DFT results

## ScTaCl8 (space group P2, #3), (001) plane strained biaxially by +1%
PBE+D3(BJ) results
static dielectric constant κ: 6.5

## SrCa2F6 (space group P-3m1, #164), (0001) plane strained biaxially by -2.4%
GGA-PBEsol results
static dielectric constant κ: 7.6

## MgGeP2 (space group Pna21)
GGA-PBE results
static dielectric constant κ: 11.8

## zinc telluride
GGA-PBE results
remark: doubtful
static dielectric constant κ: 12.1
measured: static permittivity = 10.38 (zincblende)

## cesium hexafluoroantimonate (space group R-3, #148)
LDA results
static dielectric constant κ: 4.7

## gallium nitride, biaxially strained by +2.4% in the (11-20) plane, cell otherwise fixed
GGA-PBEsol results
static dielectric constant κ: 11.3
measured: unstrained GaN (hexagonal, P63mc): static permittivity = 9 (298 K)

## ordered Cd0.2Mg0.8O (space group I-4m2, #119), (001) plane strained biaxially by -2.4%
GGA-PBEsol results
static dielectric constant κ: 6.9

## rock-salt CaS (space group Fm-3m), +1.2% biaxial strain in the (111) plane
GGA-PBE results
static dielectric constant κ: 12.6
measured: unstrained CaS (Fm-3m): static permittivity = 9.3